DFT-HSE06 run on NaLu2NbO6 in R3 finished: total magnetic moment per atom = 0.0 μB per atom
r2SCAN+rVV10 run on OsOF5 in Pnma (remark: the magnetic order is undecided) finished: total magnetic moment per atom = 0.1 μB per atom
r2SCAN+U run on RbCrCl3 in Cc finished: total magnetic moment per atom = 0.0 μB per atom
r2SCAN+rVV10 run on Cs2PbHgF6 in R-3 finished: total magnetic moment per atom = 0.0 μB per atom
DFT-r2SCAN run on Ni6Zn2CN in P4/mmm finished: total magnetic moment per atom = 0.0 μB per atom
DFT-r2SCAN run on KNaAl2H8 in R-3 finished: total magnetic moment per atom = 0.0 μB per atom
r2SCAN+rVV10 run on KCdAs in P4/nmm finished: total magnetic moment per atom = 0.0 μB per atom
DFT-PBE run on NaSrAlP2 in P2_1/c finished: total magnetic moment per atom = 0.0 μB per atom
DFT-r2SCAN run on V3Co3Ni2Pt4 in I-4m2 finished: total magnetic moment per atom = 0.4 μB per atom
r2SCAN+rVV10 run on CuGa in R-3m finished: total magnetic moment per atom = 0.0 μB per atom
DFT-PBE run on CoZn in Pm-3m finished: total magnetic moment per atom = 0.3 μB per atom
DFT-r2SCAN run on MnP-type PdSn finished: total magnetic moment per atom = 0.0 μB per atom
r2SCANh run on CsAgF4 in I4/mcm finished: total magnetic moment per atom = 0.0 μB per atom
DFT-r2SCAN run on LaAu2Al2 in P4/nmm finished: total magnetic moment per atom = 0.0 μB per atom
DFT-r2SCAN run on ordered CrTa0.5Nb0.5O4 in P2 finished: total magnetic moment per atom = 0.0 μB per atom
DFT-r2SCAN run on Cs2NaCuH6 in I4/mmm finished: total magnetic moment per atom = 0.0 μB per atom
r2SCAN+rVV10 run on Ba2YbCl6 in P-3m1 finished: total magnetic moment per atom = 0.0 μB per atom
DFT-r2SCAN run on SrCaF4 in P4/mmm finished: total magnetic moment per atom = 0.0 μB per atom
r2SCAN+rVV10 run on LiAuI3Br in Pc finished: total magnetic moment per atom = 0.0 μB per atom
DFT-r2SCAN run on UNpFeB6 in Pbam finished: total magnetic moment per atom = 0.6 μB per atom
DFT-r2SCAN run on NaBF4 in P3121 finished: total magnetic moment per atom = 0.0 μB per atom
DFT-PBE run on MgCr(BO3)2 in R-3 finished: total magnetic moment per atom = 0.2 μB per atom
DFT-r2SCAN run on AcPtAl in P2_13 finished: total magnetic moment per atom = 0.0 μB per atom
DFT-HSE06 run on KNa5O3 in Imm2 finished: total magnetic moment per atom = 0.0 μB per atom